DFT-r2SCAN gives Zr<sub>2</sub>TiPd<sub>4</sub>As<sub>4</sub> [No. 6] a K<sub>0</sub> of 135 GPa.
r2SCAN+rVV10 gives C<sub>14</sub>H<sub>26</sub>NiO<sub>6</sub> [No. 2] a K<sub>0</sub> of 13 GPa.
DFT-r2SCAN gives Mg2MnB6 [Pbam] a K<sub>0</sub> of 178 GPa.
DFT-r2SCAN gives Zr<sub>6</sub>IrGa<sub>2</sub> [No. 189] a K<sub>0</sub> of 116 GPa.
DFT-r2SCAN predicts that Sc<sub>5</sub>Mg [No. 8] has a K<sub>0</sub> of 53 GPa.
DFT-r2SCAN predicts that La<sub>2</sub>Ni<sub>3</sub>AgAs<sub>4</sub> [No. 115] has a K<sub>0</sub> of 112 GPa.
DFT-r2SCAN gives Hf<sub>2</sub>ZrZnN [No. 63] a K<sub>0</sub> of 155 GPa.
DFT-r2SCAN gives TiTa<sub>2</sub>Sb [No. 40] a K<sub>0</sub> of 172 GPa.